First-principles data

GGA-PBEsol predicts that GaVO4 (space group Fd-3m) has a reciprocal of the direction-averaged inverse hole effective mass of 1.855 m_0, a Hill-averaged shear modulus G<sub>H</sub> of 42.05 GPa, a Young's modulus (Voigt–Reuss–Hill average) of 117.4 GPa and an isotropic Poisson ratio (VRH) of 0.396.

GGA-PBEsol predicts that Cs1 F7 Ga1 Lu1 (space group Amm2) (remark: doubtful) has a reciprocal of the direction-averaged inverse hole effective mass of 3.655 m_0.

DFT-LDA predicts that TlZnInI2Br4 (space group C2) has a reciprocal of the direction-averaged inverse hole effective mass of 0.650 m_0.

r2SCAN meta-GGA gives Al1 Ga1 In2 S6 (space group P1) (remark: doubtful) a reciprocal of the direction-averaged inverse hole effective mass of 1.085 m_0.

rMS-RPBEl gives Al1 O3 Si1 (space group P-31m) a reciprocal of the direction-averaged inverse hole effective mass of 0.840 m_0.

optPBE-vdW gives Sb1 Se3 Si1 (space group R-3) a reciprocal of the direction-averaged inverse hole effective mass of 0.544 m_0 and a maximum phonon frequency at Γ (simulation cell) of 516.3 cm-1.

r2SCAN meta-GGA gives TiSiO4 (space group F-43m) (remark: doubtful) a reciprocal of the direction-averaged inverse hole effective mass of 1.649 m_0.

GGA-PBEsol gives Nb2 O6 Sr1 (space group C2/m) (remark: doubtful) a reciprocal of the direction-averaged inverse hole effective mass of 1.253 m_0.